Calculated properties

formula, symmetry, system, functional, result
ordered Cd₀.₅Zn₀.₅O (11-20), R3m, 6.7 Å thick film, DFT (PBEsol), mean nearest-neighbour (NN) spacing 1.953 Å; extent of the slab's atomic coordinates along the surface normal 5.447 Å; min. internuclear distance 1.854 Å
ZrPtSi₂, Pmn2₁, -, DFT-LDA, cell parameter a 4.050 Å; unit-cell edge length b 5.724 Å; c lattice constant 5.272 Å